DFT results

bare Ru(0001), Cl atom (bonded to 3 Ru of the surface) of reacted SiMe3Cl (split into C3H9Si (on Ru) and Cl (on Ru)), coverage 0.99 per nm² by r2SCAN+rVV10 (remark: other products may be lower) -> minimum Cl–Ru bond distance to the substrate 2.45 angstrom, Cl-Ru bond length to surface (max) 2.52 angstrom, height relative to the topmost heavy atom of the surface before adsorption 1.9 angstrom